DFT results

formula, system, method, remark, log10 uptake rate on Pt(111) minus log10 uptake rate on SiO2 at 150 °C, log10 uptake rate on Pt(111) minus log10 uptake rate on SiO2 at 250 °C, log10 uptake rate on Pt(111) minus log10 uptake rate on SiO2 at 350 °C
"pair of bare Pt(111) and, as its reference, amorphous SiO2 with 4.1 OH/nm²", "initial uptake of methoxo(methyl)bis(methylcyclopentadienyl)hafnium with no inhibitor, p_precursor = 10 Pa", transition-state theory on r2SCAN+rVV10 (no better than guessing on published processes), "this method missed its lab check on sticking probabilities; first steps on ideal surfaces, not a film's selectivity; one patch of a glass that a learned potential made; the reference surface relaxed to a lower form; the slab has a lower form; this approach missed its lab check on selectivity; uptake on Pt(111) may be too high", 0.1, 0.8, 1.8